First-principles data

[r2SCAN-L] monoclinic ScBiO₄ (P2/c): electron effective mass m* = 0.40 m_0